Calculated properties

r2SCAN+rVV10 gives an inhibitor layer of aniline (bound by aniline → C6H6N* + ½ H2) on 0.25 ML O(hcp)/Ru(0001) in the (2×2) phase (1.76 nm² cell, 0.6 molecules per nm²) a mean N–Ru bond distance between adsorbate and surface of 2.13 Å, a mean C–Ru bond distance between adsorbate and surface of 2.48 Å, a mean Bader charge of the largest adsorbed fragment of a molecule of -0.23 e and a change in the surface-normal dipole moment per cell compared with the uninhibited surface, positive if its positive end is on the vacuum side of 0.61 e Å.